Simulation summary

We ran Boltzmann equation in r²SCAN+rVV10, with Al's mass set to 69.7 on Al2GeTe (space group I-42d, No. 122) (temperature: 300, mass of: Al, mass: 69.7) and found that its average lattice thermal conductivity at 300 K (BTE, r2SCAN) with the atomic mass of one element changed is 13.86 W m-1 K-1, its r2SCAN Boltzmann-transport lattice thermal conductivity κl along the best-conducting direction at 300 K after mass substitution on one element is 14.06 W m-1 K-1, its lowest directional κL at 300 K (r2SCAN, phonon BTE, mass of one element altered) is 13.45 W m-1 K-1, its ratio of κph along the most conductive direction to that along the least conductive at 300 K with one element assigned a different mass (Boltzmann transport, r²SCAN meta-GGA) is 1.05, its orientationally averaged lattice thermal conductivity κl at 300 K with monoisotopic elements and mass substitution on one species (Peierls–Boltzmann equation, r2SCAN) is 14.23 W m-1 K-1 and its mean fractional linewidth ⟨Γ/ω⟩ at T = 300 K from the phonon BTE (r2SCAN, one element assigned a different mass) is 0.80 %.